DFT results

According to r2SCAN+D3(BJ), a neutral molybdenum-site vacancy (next to 6 S) in NbMo3S7Se (Cm) (cell size N_atoms = 24) (remark: doubtful: the cell, or its vacuum, may be too small for this result) has a mean outward shift of the defect site's first shell of neighbours of 0.122 Å and a largest shift of a host atom of 0.633 Å.
According to PBEsol, scandium-site lanthanum (site 1 of 2) in Lu3ScO6 (R-3) (1-in-4 replacement) (remark: doubtful: two programs disagree under PBEsol) has a substitution energy of 2.26 eV.
According to HSE12s, a (11-20) slab of Sc4Pt2CuZn (t_film ≈ 9 Å, surface ∥ parent {110}_cubic) has a density of states within about 0.2 eV of the Fermi level of 0.634 states/eV per atom.
At the r2SCAN+SOC level, Ti substituting for W in HfNb3WC5 (R3m) (1 in 4) (remark: doubtful: it includes the strain energy of another functional's geometry) shows a substitution energy of -3.10 eV.